First-principles data

rev-vdW-DF2 run on decomposition of adsorbed CHCC to adsorbed CH and adsorbed C2 on the W(110) surface (remark: not checked against measurements) finished: reaction energy at infinite separation of the adsorbed species = -1.25 eV
HSE06 on r2SCAN geometries run on amorphous In-Ga-Zn oxide (In:Ga:Zn = 1:1:4), O atom (bonded to 1 In and 2 Ga; 2.61 Å from the defect) at interstitial H (charge -1; as H on metal; nearest metals Ga at 1.5 Å, In at 2.3 Å, Zn at 2.5 Å, Zn at 2.5 Å and Zn at 3.1 Å) (remark: such values missed their lab check; a learned potential made the glass; usually not the lowest form at this charge; includes a lasting rearrangement of the glass) finished: nuclear quadrupole coupling constant C_Q of ¹⁷O = 5.23 MHz